DFT results

At the DFT (r2SCAN) level, Li_Zn at the (111) intrinsic stacking fault in ZnS [F-43m, No. 216] (q = -1) (remark: not checked against measurements) shows a dopant segregation energy at the site closest to the fault plane, taken from the side of the polar fault with the lower dopant energy, negative values meaning segregation is favored of 0.005 eV and a minimum segregation energy over sites near the planar fault, for the side of the polar fault on which the defect has the lower energy, negative if bound to the fault of -0.004 eV.

According to DFT (r2SCAN), the 12 O atoms (those within 4 Å of the defect) at interstitial H (charge -1; as H on metal; nearest metals Zn at 1.6 Å, Zn at 2.4 Å, In at 2.7 Å, In at 3.3 Å and In at 3.4 Å) in a-InZnO (In:Zn = 2:1) (remark: not checked against measurements; a learned potential made the glass; usually not the lowest form at this charge; without the cell's charged background, about 0.2 eV higher per unit of positive charge) has a site-averaged initial-state O 1s CLBE shift relative to the same sites without the defect of -0.13 eV.

According to r²SCAN+rVV10, the reaction PH3(g) + Cl* → PH2* + HCl(g) (exchange with a surface group; the two bonds swap partners) at a surface Ge atom on Cl-covered Ge(110) (1.36 nm² cell) (remark: not checked against measurements; includes the strain of a crowded layer) has an Ea (relative to the adsorbed state) of 2.11 eV, a TS energy vs. separated reactants of 1.90 eV, a reverse reaction barrier relative to the adsorbed product state of 2.05 eV and an overall energy barrier including desorption (largest rise from any state to a later one) of 2.11 eV.

At the ωB97M-V/SMD//B3LYP-D4 level, the second transition state in the aqueous cleavage of the Si-Si bond of SiF2-Si on an edge of a ten-atom cage cut from silicon and capped with H, as on a (100) face (a cluster model of silicon) by water (helped by NH3) (3 further explicit waters, etchant at 1 mol/L, associative path; at this point: H transfer) shows a bond order (Wiberg) of the Si–Si linkage to the departing fragment of 0.91, an IAO partial charge of the central Si of 1.19 e and an IAO charge q(Si) of the leaving atom of -0.03 e.

According to LC-ωPBE-D3(BJ)/SMD//B3LYP-D4 with no outer waters, the aqueous conversion of [Ni(C3H4N2)2(OH)(H2O)3]⁺ (octahedral, triplet, ligand bound by 2 ring N, protonated at ring N ×2) to [Ni(C3H3N2)(C3H4N2)(H2O)4]⁺ (octahedral, triplet, ligand bound by 2 ring N, protonated at ring N) (balanced by liquid water; ligand, in any protonation state: imidazole) (remark: not checked against measurements) has a Gibbs energy change under standard-state conditions at 25 °C of 7.6 kJ mol⁻¹.

According to hybrid DFT (HSE06), interstitial oxygen in amorphous In2O3 (remark: a learned potential made the glass; not checked against measurements; it may sooner change its charge at most sites; a lower hop is often missed) has a standard deviation over sites of the lowest single-hop barrier (charge -2, the spare oxide ion moves on) of 0.45 eV and a standard deviation over sites of the lowest single-hop barrier (charge 0, the O-O bond passes to another pair of O) of 0.18 eV.

At the DFT (r2SCAN) level, a Ga atom (bonded to 5 O; 3.94 Å from the defect) at an O vacancy (charge +2; the missing O was bonded to 1 In and 2 Ga; nearest metals In at 2.2 Å, Ga at 2.4 Å, Ga at 2.8 Å, Ga at 2.9 Å and Zn at 3.0 Å) in amorphous indium gallium zinc oxide with an atomic ratio of In:Ga:Zn = 1:3:2 (remark: such values missed their lab check; a learned potential made the glass) shows a NQCC C_Q for Ga-71 of -16.7 MHz and a quadrupole asymmetry parameter η of 0.76.

At the DFT (r2SCAN) level, the Ga primary knock-on atom (PKA) in GaSb [F-43m, No. 216] (4-fold coordinated by Sb, 144 atoms in the cell, 0 K, knock-on direction ≈3° from [-1-1-1] and 68° from an outward bond vector, Sb atom 4.5 Å ahead and 2.3 Å off that line, one run with recoil energy 6.31 eV) (remark: not checked against measurements) shows a trajectory maximum of E_pot − E_pot(perfect crystal) of 5.48 eV.